| Formula | Space group | Method | Density of states within about 0.2 eV of the Fermi level [states/eV per atom] |
|---|---|---|---|
| Re$_{2}$Nb$_{5}$ | R$\bar{3}$m | PBEsol | 0.532 |